LiHf4Te8 (C2/m) by r²SCAN+rVV10 → V/N 29.0 Å³/atom
CsK2Ag3P2 (#166) by r²SCAN+rVV10 → B0 31 GPa
ordered WSe1.25S0.75 (#160) by r²SCAN+rVV10 → net magnetic moment μ 0.00 μB/atom
V2SiO5 (Fddd) by r²SCAN → first-step mass uptake from ice 8.6 %
Ta2C (Pnnm) by r²SCAN, for the best-conducting or the mean polarisation (remark: above a zero of ε1 at 0.63 eV that is too damped to count) → lowest plasmon excitation energy (polarization-averaged or polarized along the best-conducting direction) 22.40 eV
HoCuO3 (P63cm) by r²SCAN+U (remark: 4f levels left out) → theoretical Eg 0.00 eV
RuAs4 (C2/c) by HSE → theoretical Eg 0.89 eV
CeHfTaO6 (#149) by HSE (remark: the magnetic order is undecided) → maximum on-site magnetic moment 0.95 Bohr magnetons, saturation magnetisation μ_0M_s 0.09 T, ferromagnetic stabilization energy relative to the lowest competing magnetic order 0.0 meV per magnetic atom
Mg2TiO3 (#166) by HSE → theoretical lowest direct bandgap 1.15 eV
ordered In0.75Ga0.25N (#121), temperature: 300 by Boltzmann equation in r²SCAN → isotropic average of the lattice thermal conductivity tensor at 300 K (Boltzmann transport, r2SCAN meta-GGA) 61.85 W m⁻¹ K⁻¹, minimum principal component of κph(300 K) from the BTE at the r²SCAN level 58.54 W m⁻¹ K⁻¹, anisotropy factor κ_lat(max)/κ_lat(min) at T = 300 K from the BTE with the r2SCAN meta-GGA 1.08, average frequency-normalised phonon broadening at 300 K at the r2SCAN level 0.3 %, off-diagonal share of the lattice thermal conductivity at 300 K from r2SCAN Boltzmann transport 0.18 %
Rh2Ge (#225) by r²SCAN → mass density 9.92 g/cc, energy above the lowest-energy combination of other phases 61 meV atom⁻¹, Fermi-level density of states 0.59 per eV per atom; vs observed: Rh2Ge (PbCl2 type, Pnma): density = 11.4 g/cm³ (pycnometry)
(B2P3H12)(BF4) (#1) by r²SCAN+rVV10 → shear modulus G 3 GPa, Young's modulus of elasticity 9 GPa
NaZn2AlTe4 (#121) by HSE → theoretical Eg 2.17 eV
Y2CrO5 (Pnma) by r²SCAN → maximum on-site magnetic moment 1.54 Bohr magnetons, saturation magnetisation μ_0M_s 0.00 T, ferromagnetic stabilization energy relative to the lowest competing magnetic order -1 meV per magnetic atom
Sc3ZrS4 (#221) by r²SCAN → E_f -1.97 eV atom⁻¹
AgScS2 (R3m) by r²SCAN+rVV10 → net magnetic moment μ 0.00 μB/atom
GaMoO3 (#12), temperature: 300 by Boltzmann equation in PET-OMat, on a structure that the potential relaxed and DFT didn't → directionally averaged lattice contribution to the thermal conductivity at 300 K (MLFF + BTE) 33.19 W m⁻¹ K⁻¹, κL along the highest-κL direction (BTE, MLIP, 300 K) 47.26 W m⁻¹ K⁻¹, lowest principal lattice thermal conductivity (LTC) at 300 K from a phonon BTE calculation with a machine learning potential (MLP) 23.25 W m⁻¹ K⁻¹, anisotropy factor κ_lat(max)/κ_lat(min) at T = 300 K from the BTE with MLIP force constants 2.03, mean lattice contribution to the thermal conductivity at 300 K with all elements monoisotopic (Boltzmann equation, machine-learnt potential) 34.71 W m⁻¹ K⁻¹, phonon ⟨Γ/ω⟩ at 300 K (MLIP, BTE) 0.60 %
ZnSiS3 (#20) by r²SCAN+rVV10 → V/N 20.6 Å³/atom
Ni2Be2Si (P3m1), (11-21) surface, no spin by r²SCAN → surface formation energy 2.21 J m⁻²
Mg4RhCu (P6222) by revTPSS → net magnetic moment μ 0.00 μB/atom
Mo4TcSiB2 (Amm2) by anisotropic Eliashberg theory in r²SCAN → superconducting transition temperature from anisotropic Eliashberg theory in r2SCAN, including any correction for spin-orbit coupling 8.4 K
Ba4P6N12S (#217) by HSE → theoretical Eg 4.75 eV
FeTi2TaO8 (#65) by r²SCAN+U → shear modulus G 113 GPa, Young's modulus of elasticity 291 GPa
ordered BiBr2.5Cl0.5 (011) (#6) by r²SCAN+rVV10 → surface formation energy 0.19 J m⁻²
Sc2Pt2BiSb (#115), temperature: 300, grain: 50 by Boltzmann equation in PET-MAD, on a structure that the potential relaxed and DFT didn't → relative coherence contribution to the lattice thermal conductivity at 300 K (BTE, machine-learned potential) 0.42 %, relative weight of the four-phonon channel in the scattering of phonons that carry heat, from MLIP-based Boltzmann transport at 300 K 6.9 %, thermal-conductivity-weighted median phonon mean free path at 300 K from the BTE with a machine-learning interatomic potential 122.0 nm, a-axis lattice thermal conductivity at 300 K (BTE, machine-learned potential) 10.31 W m⁻¹ K⁻¹, lattice thermal conductivity along the b axis at 300 K from the Boltzmann transport equation with a machine-learning potential 10.31 W m⁻¹ K⁻¹, c-axis κ_lat at 300 K from Boltzmann transport with a machine-learned force field 9.34 W m⁻¹ K⁻¹
BeP2 (P21) by HSE → theoretical Eg 1.75 eV
Co4Be2Ge3 (R-3m) by r²SCAN → net magnetic moment μ 0.00 μB/atom
CuTcO4 (#152) by r²SCAN+U → shear modulus G 5 GPa, Young's modulus of elasticity 12 GPa
IrMo2O6 (#136) by SCAN (remark: the magnetic order is undecided) → maximum on-site magnetic moment 0.30 Bohr magnetons, saturation magnetisation μ_0M_s 0.12 T, magnitude of the spin polarization at the Fermi level 98 %, ferromagnetic stabilization energy relative to the lowest competing magnetic order 4 meV per magnetic atom
Tl4CdZn5Te8 (C2) by HSE → theoretical lowest direct bandgap 1.93 eV
r-BN (#160), carriers: holes by full matrix elements in PBEsol, on HSE06's bands (remark: not converged) → hole mobility μh (full matrix elements) 130 cm² V⁻¹ s⁻¹
W2C (#60) by r²SCAN → mass density 16.89 g/cc, energy above the lowest-energy combination of other phases 110 meV atom⁻¹, energy of cohesion 7.86 eV atom⁻¹, Fermi-level density of states 0.45 per eV per atom; vs observed: W2C (hexagonal): density = 17.34 g/cm³ (theoretical density), cohesive energy = 8.44 eV per atom (atomization energy from thermochemical data at 298 K)